Computed values

monoclinic Hf$_{4}$Ta$_{3}$C$_{7}$ [C2/m, no. 12] by r2SCAN meta-GGA -> ΔE$_{f}$ -1.03 eV per atom
monoclinic Ta$_{4}$W$_{3}$Mo$_{4}$ [C2/m, no. 12] by r2SCAN+SOC (remark: doubtful: it includes the strain energy of another functional's geometry) -> ΔE$_{f}$ -0.10 eV per atom
Mg2InPN4 [Pmn21] by vdW-DF-cx -> ΔE$_{f}$ -0.95 eV per atom
trigonal In$_{2}$GaTeSe$_{2}$ [P3m1, no. 156] by TPSS (remark: doubtful: it includes the strain energy of another functional's geometry) -> ΔE$_{f}$ -0.43 eV per atom
tetragonal BaSr$_{3}$Bi$_{2}$S [I4mm, no. 107] by HSE06 hybrid DFT -> ΔE$_{f}$ -1.39 eV per atom
Be2Ge2PSb3 [C2] by HSE06 hybrid DFT -> ΔE$_{f}$ -0.06 eV per atom
rhombohedral PtPd$_{4}$Se$_{8}$ [R$\bar{3}$m, no. 166] by HSE06 hybrid DFT -> ΔE$_{f}$ -0.29 eV per atom
Y2ZrIr3 [P63/mmc] by DFT (PBEsol) -> ΔE$_{f}$ -0.83 eV per atom
orthorhombic MgLaNO [Pca2$_{1}$, no. 29] by DFT (PBEsol) -> ΔE$_{f}$ -1.99 eV per atom
MoCu [P4/mmm] by DFT-LDA -> ΔE$_{f}$ 0.24 eV per atom
Li4CaSc3 [Cmmm] by r2SCAN meta-GGA -> ΔE$_{f}$ 0.21 eV per atom
triclinic Bi$_{4}$Sb$_{2}$S$_{2}$Te$_{7}$ [P1, no. 1] by HSE06+D3(BJ) (remark: doubtful: it includes the strain energy of another functional's geometry) -> ΔE$_{f}$ -0.18 eV per atom